Q: What does r2SCAN + Landauer transport give for B impurity at the hcp Ru (10-11)[1-210] symmetric tilt GB (interstitial, 2.53 solute atoms per nm²) (remark: this method missed its lab check on pure metals' clean boundaries; may not be converged)?
A: The impurity-induced excess boundary resistance (resistance × area) is 0.171 fΩ m², the AR is 0.455 fΩ m², the mean electron reflection probability is 42.5 % and the Landauer conductance divided by cross-sectional area is 0.9337 ×10¹⁵ S/m².

Task: estimate the r2SCAN + Landauer transport result for interstitial N at the asymmetric 52.2° grain boundary (3 -4 0)/(2 -11 10) (Σ75) in fcc Cu (site ranked 82 of 90 from the most stable by a learned potential, 1.04 solute atoms per nm²) (remark: this method missed its lab check on pure metals' clean boundaries).
Answer: impurity-induced excess boundary resistance (resistance × area) 0.138 fΩ m², AR 0.334 fΩ m², mean electron reflection probability 28.1 % and Landauer conductance divided by cross-sectional area 0.8404 ×10¹⁵ S/m²

Q: What does PBEsol + Landauer transport give for Cl at the Σ11 (113)[1-10] symmetric tilt grain boundary in bcc Mo (interstitial, 1.01 solute atoms per nm²) (remark: the same calculation in r2SCAN missed its lab check on pure metals' clean boundaries; may not be converged)?
A: The impurity-induced excess boundary resistance (resistance × area) is 0.078 fΩ m², the AR is 0.895 fΩ m², the mean electron reflection probability is 53.0 % and the Landauer conductance divided by cross-sectional area is 0.5922 ×10¹⁵ S/m².

Q: What does PBEsol + Landauer transport give for chlorine replacing aluminum at a Σ9 (221)/[1-10] symmetrical tilt grain boundary in RuAl with the CsCl structure (1.25 solute atoms per nm²) (remark: the same calculation in r2SCAN missed its lab check on pure metals' clean boundaries; may not be converged)?
A: The impurity-induced excess boundary resistance (resistance × area) is 0.219 fΩ m², the AR is 1.04 fΩ m², the mean electron reflection probability is 58.8 % and the Landauer conductance divided by cross-sectional area is 0.5670 ×10¹⁵ S/m².

Task: estimate the PBEsol + Landauer transport result for fcc Rh Σ5 (310)[001] symmetric tilt grain boundary with Ru segregant (substituting for Rh, 4.38 solute atoms per nm²) (remark: the same calculation in r2SCAN missed its lab check on pure metals' clean boundaries; may not be converged).
Answer: impurity-induced excess boundary resistance (resistance × area) 0.047 fΩ m², AR 0.591 fΩ m², mean electron reflection probability 58.1 % and Landauer conductance divided by cross-sectional area 0.9837 ×10¹⁵ S/m²